First-principles data

Within DFT (LDA), the (11-20) surface plane of KTe in P63/mmc (11.1 Å slab) is found to have an E_vac − E_VBM of 3.75 eV.
Within sX-LDA, the (0001) surface plane of AcAt3 in P63/m (12.3 Å slab) is found to have an E_vac − E_VBM of 6.39 eV.
Within r2SCAN+D3(BJ)-ATM, the (100) surface plane of RbICl in P-1 (18.3 Å slab) is found to have an E_vac − E_VBM of 5.52 eV.
The (11-20) surface plane of Li4SrBi2 in R-3m (9.5 Å slab) was studied in DFT-PBEsol, where its E_vac − E_VBM equals 3.77 eV.
Within sX-LDA, the (001) surface plane of Rb2ZrCl2I4 in C2/m (12.8 Å slab) is found to have an E_vac − E_VBM of 6.28 eV.
Within BLYP, the (100) surface plane of K2TlBr3 in Immm (9.3 Å slab) is found to have an E_vac − E_VBM of 5.01 eV.
Within HISS, the (010) surface plane of ordered Cd0.5Zn0.5S in Cm (3.9 Å slab) is found to have an E_vac − E_VBM of 7.03 eV.
The (11-20) surface plane of CdCN2 in R-3m (15.9 Å slab) was studied in DFT (LDA), where its E_vac − E_VBM equals 5.26 eV.
Within DFT-HSE06, the (11-20) surface of CsRb4I5 in R-3m (7.8 Å film) is found to have an E_vac − E_VBM of 5.72 eV.
Within HSE06+D3(BJ), an isolated sheet of InGa5Te4S2 in Cm (layer count 3) (remark: doubtful) is found to have an E_vac − E_VBM of 5.59 eV.
Within DFT-r2SCAN, the (100) surface plane of Na2MgSnSe4 in I-4 (10.3 Å slab) is found to have an E_vac − E_VBM of 6.15 eV.
Within N12, an isolated sheet of ordered In0.875Ga0.125Se in Cm (1-layer) (remark: doubtful) is found to have an E_vac − E_VBM of 5.63 eV.
The (11-20) surface plane of PbSe in P63/mmc (4.2 Å slab) was studied in DFT-PBEsol, where its E_vac − E_VBM equals 4.85 eV.
An isolated sheet of PH4Br in P4/nmm (layer count 2) was studied in HISS, where its E_vac − E_VBM equals 8.16 eV.
Within HSE06+D3, an isolated sheet of La2PbI2 in R-3m (1-layer) is found to have an E_vac − E_VBM of 4.61 eV.
The (010) surface of Rb2NaMnO4 in P21/m (11.9 Å film) was studied in DFT-r2SCAN, where its E_vac − E_VBM equals 3.90 eV.
The (010) surface of CsAuTe2Se in C2/c (13.2 Å film) was studied in DFT-r2SCAN, where its E_vac − E_VBM equals 4.08 eV.
Within r2SCAN+SOC, the (001) surface plane of Cs2PbCl2Br2 in I4/mmm (8.9 Å slab) is found to have an E_vac − E_VBM of 5.16 eV.
Within HISS, the (100) surface plane of Ca2MgS3 in Immm (11.6 Å slab) is found to have an E_vac − E_VBM of 5.51 eV.
Within DFT-PBEsol, a (10-11)-oriented film of Rb2HfCl6 (t_film ≈ 12 Å, surface ∥ parent {111}_cubic, outermost Rb → K) (remark: doubtful: the cells may differ in a second way, such as a distortion that only some of them made, so their differences needn't come from the stated change) is found to have an E_vac − E_VBM of 7.24 eV.
Within DFT (LDA), a sheet of W2MoS6 in Cm (1 layer) is found to have an E_vac − E_VBM of 6.02 eV.
The (11-20) surface plane of Cd2In2O5 in R3m (3.5 Å slab) was studied in vdW-DF2, where its E_vac − E_VBM equals 6.18 eV.
The (100) surface plane of MgZn2S2Se in Imm2 (7.8 Å slab) was studied in BEEF-vdW, where its E_vac − E_VBM equals 6.25 eV.
Within HSEsol, an isolated sheet of InGaS2Se in Cmc21 (layer count 3) (remark: doubtful: the cell may not be fully relaxed) is found to have an E_vac − E_VBM of 7.00 eV.